Compound  Case  Method  Remark  Result
CCCC(a) → CCC(a) + C(a) on the Si-terminated (111) face of the C54 polymorph of TiSi2  -  harmonic transition-state theory on rev-vdW-DF2  this method missed its lab check on barriers; the surface itself rearranges  base-10 logarithm of the forward reaction rate constant in s⁻¹ at 200 °C 1.2; base-10 logarithm of the forward reaction rate constant in s⁻¹ at 300 °C 3.3; base-10 logarithm of the forward reaction rate constant in s⁻¹ at 400 °C 4.8; log10 of the reverse rate constant in s⁻¹ at 300 °C, per site at unit coverages -1.4
gaseous Y(OH)3  name: trihydroxoyttrium  ωB97M-V//ωB97X-D3(BJ)  not checked against measurements; a structure keeps a stray imaginary mode  adiabatic EA 0.21 eV; vertical detachment energy of the anion 0.37 eV